DFT results

r2SCAN-L run on HfTiSe₂Te₂ [Cm], sheet, thickness 1 layer finished: vacuum work function = 4.98 eV